First-principles data

binary-encounter-Bethe (BEB) theory on Hartree-Fock orbitals with an ωB97M-V threshold run on gaseous InH(NEt2), name: (diethylamido)hydridoindium (remark: this method missed its lab check) finished: peak total electron-impact ionization cross section = 17.6 Å²
ωB97M-V/SMD//B3LYP-D4 run on the aqueous cleavage of the Si-Si bond of Si(OH)-Si at a corner of a ten-atom cage cut from silicon and capped with H, as on a (111) face (a cluster model of silicon) by OH⁻, 3 further explicit waters, etchant at 1 mol/L, associative path (remark: this method missed its lab check) finished: Gibbs energy of the reactant complex relative to the separated reactants (25 °C) = -18.1 kJ/mol, Gibbs energy of the first transition state relative to the separated reactants (Si-O forms and H transfer, 25 °C) = 39.6 kJ/mol, Gibbs energy of the intermediate relative to the separated reactants (adduct, 25 °C) = 3.1 kJ/mol, Gibbs energy of the second transition state relative to the separated reactants (Si-Si breaks and H transfer, 25 °C) = 25.3 kJ/mol, Gibbs energy of the product complex relative to the separated reactants (25 °C) = -83.1 kJ/mol